Simulation summary

formula, space group, system, functional, threshold energy for strong absorption (10 per micrometer) [eV], power reflection coefficient at 589 nm [%], refractive index at 589 nm, imaginary part of the refractive index at 589 nm, refractive index at 193 nm, imaginary part of the refractive index at 193 nm
BiCuO2, P6_3/mmc, -, GGA-PBEsol, 2.039, 29.82, 3.291, 0.587, 1.385, 1.593
KYS2, P-3m1, in the unit cell of KBiS2, M11-L, 3.421, 16.83, 2.392, 0.000, 1.798, 1.343
Li2SrPbBi2, P-3m1, -, B1WC, 1.126, 59.71, 4.899, 3.720, 1.062, 1.918
Rb2KIrO6, Fm-3m, -, SCAN0, 2.966, 20.46, 2.652, 0.002, 1.377, 0.000